{"compound": "CoAgAl₂", "space_group": "P4/mmm, tetragonal", "system": "V_Al×, 32-atom cell", "method": "GGA-PBEsol", "density of electronic states g(E) within roughly 0.4 eV on either side of the Fermi level [states/eV per atom]": 0.418, "near-E_F spin polarization [%]": 9.23, "net spin magnetisation per cell [μ_B]": 2.761, "largest on-site spin moment [μ_B]": 0.390}
{"compound": "GeSi₂C₂Sn", "space_group": "P3m1, trigonal", "system": "Sb_Ge, 1 in 9", "method": "rVV10", "density of electronic states g(E) within roughly 0.4 eV on either side of the Fermi level [states/eV per atom]": 0.144}
{"compound": "InGa6As2Sb5", "space_group": "R3m", "system": "Se substituting for Sb (site 2 of 5), 20% Se", "method": "r²SCAN", "density of electronic states g(E) within roughly 0.4 eV on either side of the Fermi level [states/eV per atom]": 0.122}
{"compound": "Hf₃TiC₄", "space_group": "Cmmm, orthorhombic", "method": "BLYP", "density of electronic states g(E) within roughly 0.4 eV on either side of the Fermi level [states/eV per atom]": 0.150}
{"compound": "ditungsten boride", "space_group": "I4/mcm, tetragonal", "system": "under -2% of biaxial strain in the (001) plane", "method": "r²SCAN", "density of electronic states g(E) within roughly 0.4 eV on either side of the Fermi level [states/eV per atom]": 0.500}
{"compound": "gamma titanium aluminide", "system": "Zr_Ti, 6.25% Zr", "method": "GGA-PBEsol", "density of electronic states g(E) within roughly 0.4 eV on either side of the Fermi level [states/eV per atom]": 0.867}
{"compound": "TiTaW₂Mo₄", "space_group": "R3̄m, rhombohedral", "system": "Fe_Ti, 1 in 4", "method": "LDA", "remark": "doubtful: the k-mesh, or the interpolation on it, may be too coarse", "density of electronic states g(E) within roughly 0.4 eV on either side of the Fermi level [states/eV per atom]": 0.597}
{"compound": "PtSeTe", "space_group": "P3m1, trigonal", "system": "V_Se×, 27-atom cell", "method": "GGA-PBE", "density of electronic states g(E) within roughly 0.4 eV on either side of the Fermi level [states/eV per atom]": 0.364}
{"compound": "TaNb₂CN₂", "space_group": "P3m1, trigonal", "method": "r²SCAN", "density of electronic states g(E) within roughly 0.4 eV on either side of the Fermi level [states/eV per atom]": 0.381}
{"compound": "SnGe₅Si₂", "space_group": "P3m1, trigonal", "system": "Bi_Sn, 1 in 4", "method": "AM05", "remark": "doubtful", "density of electronic states g(E) within roughly 0.4 eV on either side of the Fermi level [states/eV per atom]": 0.131}
{"compound": "TaNbS₂Se₂", "space_group": "P3m1, trigonal", "system": "As_S (next to 3 Nb), 12.5% As", "method": "PBE+D3(BJ)", "density of electronic states g(E) within roughly 0.4 eV on either side of the Fermi level [states/eV per atom]": 0.644}
{"compound": "211 MAX phase vanadium aluminum carbide", "method": "SCAN", "density of electronic states g(E) within roughly 0.4 eV on either side of the Fermi level [states/eV per atom]": 0.525}
{"compound": "SnGe₇", "space_group": "Amm2, orthorhombic", "system": "Tl_Sn, 1 in 4", "method": "GFN1-xTB (tight binding)", "density of electronic states g(E) within roughly 0.4 eV on either side of the Fermi level [states/eV per atom]": 0.131}
{"compound": "Al₄B₄P₅N₃", "space_group": "Imm2, orthorhombic", "method": "PBE+D3(BJ)", "density of electronic states g(E) within roughly 0.4 eV on either side of the Fermi level [states/eV per atom]": 0.109}
{"compound": "Ta₅NbN₆", "space_group": "Cm, monoclinic", "system": "V_Ta× (site 2 of 4), 24-atom cell", "method": "LDA", "density of electronic states g(E) within roughly 0.4 eV on either side of the Fermi level [states/eV per atom]": 0.248}
{"compound": "Hf₆FeSb₂", "space_group": "P6̄2m, hexagonal", "method": "SCAN", "density of electronic states g(E) within roughly 0.4 eV on either side of the Fermi level [states/eV per atom]": 0.755}